* one Sc adatom on free-standing monolayer h-BN with a four-atom hole (one N and its three neighbours) whose 6 rim atoms are replaced by O: HSE06+rVV10 on r2SCAN+rVV10 geometries (remark: not checked against measurements; leaving the opening costs more) barrier to pass through the sheet from where it lands 0.13 eV
* one Nb atom on free-standing monolayer 1H-MoS2 with Nb in place of one Mo: rev-vdW-DF2 on r2SCAN+rVV10 geometries (remark: not checked against measurements; a trap on the path costs more to leave; assumes that the spin changes freely) barrier to pass through the sheet from where it lands 2.31 eV
* one Ca atom on free-standing pristine monolayer 1T-ZrS2: HSE06+rVV10 on r2SCAN+rVV10 geometries (remark: not checked against measurements; may not be converged; assumes that the spin changes freely) barrier to pass through the sheet from where it lands 4.76 eV
* Nb single atom + 2 V_Se (adjacent, both top layer) in free-standing 1H-WSe2 monolayer: HSE06+rVV10 on r2SCAN+rVV10 geometries (remark: not checked against measurements; the top is a crossing of two electronic states; from below, a trap on the path costs more to leave; leaving the opening costs more) barrier to pass through the sheet from where it lands (from above) 4.01 eV, barrier to pass through the sheet from where it lands (from below) 0.05 eV
* one In atom on free-standing pristine graphene, at 2% biaxial tension: r2SCAN+rVV10 (remark: not checked against measurements) barrier to pass through the sheet from where it lands 11.42 eV